{"compound": "melt-quenched amorphous InGaZnO4 (quench rate 270 K/ps)", "system": "H atom (of a hydroxyl; nearest O at 1.002 and 1.67 Å; its O has Ga at 1.89 Å (which has 5 O), In at 2.27 Å (6 O), Ga at 2.31 Å (5 O)) at interstitial H (charge +1; as a hydroxyl; nearest metals Ga at 2.5 Å, Ga at 2.6 Å, Ga at 2.7 Å, In at 2.8 Å and Zn at 2.8 Å)", "method": "r2SCAN", "remark": "such values missed their lab check, which had only other elements; a learned potential made the glass", "²H quadrupole coupling constant C_Q [MHz]": 0.188, "electric-field-gradient (EFG) asymmetry η": 0.07}